First-principles data

GGA-PBEsol predicts that TaFeRh6 (P4/mmm) has a theoretical band gap of 0.00 eV.